Computed values

Within DFT-r2SCAN, Al₄Co₅RuTiW [Pmmm] is found to have a theoretical density of 8.125 g cm⁻³, an avg. NN distance r_NN of 2.496 Å, an a-axis length of 2.941 Å, a lattice constant b of 4.160 Å, a unit-cell edge length c of 12.29 Å and an average distance from Ru to its 8 nearest neighbors of 2.585 Å.
FeMnSi₂ [P4/mmm] was studied in vdW-DF-cx, where its mean density of states in a window of roughly ±0.4 eV centred on E_F equals 0.724 states/eV per atom.
Al₄As₄Ga₃InSb₄ [P1] was studied in DFT-HSE06, where its average distance from Sb to its 4 nearest neighbors equals 2.649 Å.
Within DFT-PBEsol, V2CoNiSi2 [R-3m] is found to have an elastic stiffness constant C13 of 153.8 GPa, an elastic stiffness constant C33 of 240.3 GPa, an elastic stiffness constant C44 of 92.10 GPa, a largest on-site spin moment of 0.409 Bohr magnetons, a Poisson's ratio from the Hill-averaged bulk and shear moduli of 0.353 and a polycrystalline longitudinal elastic wave velocity v_l of 6.797 km s⁻¹.
a (100)-oriented PdPt₂Ti₂ surface [P4/mbm] (3.6 Å film) was studied in DFT-r2SCAN, where its work function equals 4.5 eV.
Within DFT-HSE06, Si substituting for Sb in InSbTe2 [P4/mmm] (1 in 8) is found to have a theoretical energy gap between occupied and unoccupied states of 0.000 eV.
Within r2SCAN+SOC, a neutral Mo-on-Te antisite (3-fold site) in BaMo6Te8 [R-3] (30-atom cell) (remark: doubtful: the average over energy may be far from the value at the Fermi level itself, and can even change the other way) is found to have a mean density of states in a window of roughly ±0.4 eV centred on E_F of 0.292 states/eV per atom.
FeCu3PtPd4 [Fmm2] was studied in EAM (force field), where its modulus of rigidity (Hill average) equals 49.64 GPa, its Young's modulus E in the Hill approximation equals 134.1 GPa, its highest phonon frequency at q = 0 for the cell used in the calculation equals 224.5 cm^-1, its formation energy referenced to the I4/mmm phases of FePt₄Pd₄ and FeCu₄Pd₄ equals -10.33 meV per atom, its Poisson's ratio from the Hill-averaged bulk and shear moduli equals 0.351 and its polycrystalline longitudinal elastic wave velocity v_l equals 4.253 km s⁻¹.
Se substituting for B in NbB2 [P-3m1] (1 in 36) was studied in DFT-r2SCAN, where its mean density of states in a window of roughly ±0.4 eV centred on E_F equals 0.376 states/eV per atom.
a (110)-oriented IrMo surface [P4/mmm] (9.7 Å film) was studied in DFT-PBEsol, where its work function equals 4.7 eV.
The (100) surface of RuCo2Ni3Al6 [P2/m] (18.1 Å film) was studied in DFT-PBEsol, where its mean density of states in a window of roughly ±0.2 eV centred on E_F equals 0.494 states/eV per atom, its spin polarisation of the electronic states near the Fermi level equals 3.30 % and its largest on-site spin moment equals 0.214 Bohr magnetons.
Within DFT-r2SCAN, CoInY₂ [Cmcm] is found to have an E_f of -0.2 eV atom⁻¹.
Within r2SCAN+rVV10, Bi substituting for Te in Cd3HgTe4 [I-42m] (1 in 16) (remark: doubtful) is found to have a total spin magnetic moment of the cell of 0.333 Bohr magnetons and a largest on-site spin moment of 0.091 Bohr magnetons.
Within HSEsol+SOC, the (11-20) surface of CsPbTlBr6 [P312] (7.5 Å film) is found to have an ionization potential (IP) of 7.3 eV.
AsBaHMg [P4/nmm] was studied in DFT-HSE06, where its theoretical band gap E_g equals 2.0 eV.
CrFe₂O₅ [C2/c] was studied in DFT-PBEsol, where its mean density of states in a window of roughly ±0.4 eV centred on E_F equals 0.698 states/eV per atom and its largest on-site spin moment equals 1.967 Bohr magnetons.
Within DFT-HSE06, AgMnSe₄SnZn [C2] is found to have a volume per atom of 27 Å³ per atom.
a (001)-oriented OTi₂Zn surface [Cmcm] (4.1 Å film) was studied in DFT-r2SCAN, where its mean density of states in a window of roughly ±0.2 eV centred on E_F equals 0.918 states/eV per atom.
a (110)-oriented Au₄Ba₃Cu₂ surface [C2/m] (8.5 Å film) was studied in PET-OMAD-S (machine-learned potential), where its surface energy equals 0.7 J/m².
The (110) surface of Co3Zn [P4/mmm] (5.3 Å film) was studied in DFT-PBEsol, where its work function equals 4.8 eV.
S on the P site (S_P) in AgIn₃P₂Te₂ [P4̄m2] (1 in 8) was studied in DFT-HSE06, where its substitution energy equals 0.3 eV.
Within PET-OMat-S (machine-learned potential), CoPt₂Rh₁₂ [I4/m] is found to have a volume per atom of 14 Å³ per atom.
Within vdW-DF, BaGe₂Ni₃ [P6₃/mmc] is found to have a mean density of states in a window of roughly ±0.4 eV centred on E_F of 0.643 states/eV per atom.
Within DFT (LDA), Zn on the Ag site (Zn_Ag) in AgAuF₅ [C2/c] (1 in 4) is found to have a total spin magnetic moment of the cell of 0.999 Bohr magnetons and a largest on-site spin moment of 0.328 Bohr magnetons.
Within HSEsol, the neutral In self-interstitial (Inᵢ) in InIr₄Se₈ [I4̄m2] (26-atom cell) is found to have a mean density of states in a window of roughly ±0.4 eV centred on E_F of 0.124 states/eV per atom.
Within DFT-r2SCAN, a (110)-oriented AgAu₃Cu₂ surface [P4/mmm] (8.0 Å film) (remark: doubtful) is found to have a mean density of states in a window of roughly ±0.2 eV centred on E_F of 0.340 states/eV per atom.
Al₂Co₄RuSi₃ [Amm2] was studied in PET-OMat-S (machine-learned potential), where its speed of sound (shear waves, polycrystal) equals 3.281 km s⁻¹ and its Debye temperature Θ_D from the average sound velocity equals 486.2 K.
Within DFT-HSE06, a (100) film of Ni₃Sr₂ (about 8 Å thick) is found to have a theoretical band gap E_g of 0.0 eV.
The neutral Mg vacancy (V_Mg) in MgMoO₄ [Cmcm] (36-atom cell, from the pure elements) was studied in DFT-HSE06, where its formation energy E_f equals 10.5 eV.
a (110)-oriented AgRuScZr surface [P4mm] (6.7 Å film) was studied in vdW-DF3-opt1 (remark: doubtful: it includes the strain energy of another functional's geometry), where its surface energy equals 1.6 J/m².
AlCl₆Fr₂Na [Fm3̄m] was studied in DFT-PBEsol (remark: without LO-TO splitting), where its highest Γ-point phonon frequency equals 330 cm^-1.
Within DFT-PBEsol, AgGaS2O8 [C2/m] is found to have a B_0 of 46 GPa.